First-principles data

TM predicts that the (110) surface of Au8Ag3In2 in Cmmm (21.0 Å film) has a calculated band gap of 0.0 eV.
MGGAC predicts that a slab model of the (110) surface of AuBa<sub>2</sub>Mg (~8 Å thick, indexed on the ordered crystal's axes) has a calculated band gap of 0.0 eV.
HSE03 gives KScSeTe(11-20) surface in No. 160 (film 4.1 angstroms in thickness) a calculated band gap of 2.8 eV.
HSE06 hybrid DFT gives Ca<sub>2</sub>Mg<sub>4</sub>Zn(0001) surface in No. 166 (film 14.8 angstroms in thickness) a calculated band gap of 0.0 eV.